Simulation summary

r²SCAN + spin-orbit coupling run on C₃₂H₂₄N₆O₂ (P1̄) finished: Eg (r2SCAN+SOC) = 3.24 eV
r²SCAN run on Ti₃MoNi (Cmcm) finished: elastic tensor component C11 = 247 GPa, elastic tensor component C12 = 104 GPa, elastic tensor component C13 = 130 GPa, elastic tensor component C22 = 257 GPa, elastic tensor component C23 = 104 GPa, elastic tensor component C33 = 248 GPa
r²SCAN run on La3Mg3PdAu2 (P-62m) finished: Bader partial charge averaged over La sites = 1.36 e, Bader partial charge averaged over Mg sites = 1.23 e, Bader partial charge averaged over Pd sites = -3.17 e, Bader partial charge averaged over Au sites = -2.30 e
r²SCAN run on scheelite-type RbIO₄ finished: ⟨V_Bader⟩(Rb) = 26.2 Å^3, ⟨V_Bader⟩(I) = 12.2 Å^3, ⟨V_Bader⟩(O) = 18.8 Å^3
r²SCAN run on Eu₂(SO₄)₃ (R3̄c) finished: electron band mass = 17.00 m_e
r²SCAN+rVV10 run on BiHfTe (R3̄m) finished: CIELAB lightness L* = 76, CIE a* = 2, CIELAB yellow-blue coordinate b* = 4, CIELAB chroma C* = 5
r²SCAN run on TiMn₅Al₄ (P4/mmm) finished: reflectivity (450 nm) = 46 %, reflectivity (550 nm) = 50 %, reflectivity (633 nm) = 52 %, reflectivity (650 nm) = 51 %
r²SCAN run on Cs₂YbFe(CN)₆ (Fm3̄m) finished: electron band mass = 2.00 m_e
r²SCAN run on Sc₂ZrAu₂ (P4/mbm) finished: reflectivity (450 nm) = 40 %, reflectivity (550 nm) = 58 %, reflectivity (633 nm) = 60 %, reflectivity (650 nm) = 60 %
r²SCAN+rVV10 run on RhSeF (P3m1) finished: electron effective mass for density of states calculations = 1.8 m_e, Nc at 300 K = 5.9e+19 cm⁻³, energy of the next conduction band above the lowest one = 1.21 eV, effective hole mass = 0.91 m_e, hole DOS effective mass = 0.98 m_e, effective density of states in the valence band at 300 K = 2.4e+19 cm⁻³
r²SCAN run on NiIrPt₆ (I4/mmm) finished: V/N = 14.7 Å³ per atom
r²SCAN run on CrN (P-6m2) finished: Re(ε) at 633 nm = 8.7, imaginary permittivity ε″ at 633 nm = 18